Task: estimate the RPBE result for a Si DB with three O nearest neighbours near the Si(001)/SiO₂ interface (model #3) (3.6 Å into the amorphous SiO2 from interface 2, total charge 0, reaction: Si• + H2S → Si-SH + H) (remark: one path at one site in one model; not checked against measurements).
Answer: reaction energy (final less initial state) 0.27 eV